{"compound": "LiNbO3-type LiTaO3", "system": "Hf at the Ta position (HfTa), on 1 of 8 sublattice sites", "method": "GGA-PBE", "net spin magnetisation per cell [μB]": 0.999, "largest atomic spin magnetic moment [μB]": 0.083}